{"formula": "NiB32As32", "sg": "P-43m", "xc": "HSE06 hybrid DFT", "computed band gap with spin-orbit coupling [eV]": 1.66}